Computed values

ωB97M-V//ωB97X-D3(BJ) gives gaseous Ga(SH)3 (name: tris(sulfanyl)gallium) a sulfur 3p content of the orbital containing the added electron in the relaxed negative ion of 38 %, a gallium 4s content of the orbital containing the added electron in the relaxed negative ion of 29 %, a gallium 4p content of the orbital containing the added electron in the relaxed negative ion of 25 %, a fraction of the relaxed anion's excess-electron orbital outside the occupied free-atom shells of 9 % and a r_rms (added-electron orbital, anion at its optimized geometry) of 2.3 Å.

ωB97M-V//ωB97X-D3(BJ) gives gaseous S(OMe)2 (name: dimethoxosulfur) a sulfur 3p content of the orbital containing the added electron in the relaxed negative ion of 60 %, an oxygen 2p content of the orbital containing the added electron in the relaxed negative ion of 32 % and a r_rms (added-electron orbital, anion at its optimized geometry) of 1.7 Å.

ωB97M-V//ωB97X-D3(BJ) gives gaseous SO (name: sulfur monoxide) a sulfur 3p content of the orbital containing the added electron in the relaxed negative ion of 60 %, an oxygen 2p content of the orbital containing the added electron in the relaxed negative ion of 36 %, a fraction of the relaxed anion's excess-electron orbital outside the occupied free-atom shells of 4 % and a r_rms (added-electron orbital, anion at its optimized geometry) of 1.6 Å.

ωB97M-V//ωB97X-D3(BJ) gives gaseous CrS2 (name: chromium disulfide) (remark: spin-contaminated) a sulfur 3p content of the orbital containing the added electron in the relaxed negative ion of 92 %, a fraction of the relaxed anion's excess-electron orbital outside the occupied free-atom shells of 5 % and a r_rms (added-electron orbital, anion at its optimized geometry) of 2.3 Å.